Simulation summary

A Ti-for-Al substitution (Ti_Al) in wurtzite AlN (charge -1, spin 1, about C3v symmetry, nucleus: Al with 4 N at 1.89 to 1.93 Å, 4.73 Å from the atom with the most spin) was studied in r2SCAN on HSE06 geometries, where its ²⁷Al C_Q equals 2.39 MHz and its Voronoi spin population of the atom equals 0.002 electrons.
Within r2SCAN on HSE06 geometries, Ag in an interstitial position (Ag_i) in sapphire (Al2O3) (charge +2, spin 1/2, about Ci symmetry, nucleus: Al with 6 O at 1.80 to 2.10 Å, 2.87 Å from the atom with the most spin, mean of 2 alike) is found to have a ²⁷Al C_Q of -2.50 MHz and a Voronoi spin population of the atom of -0.003 electrons.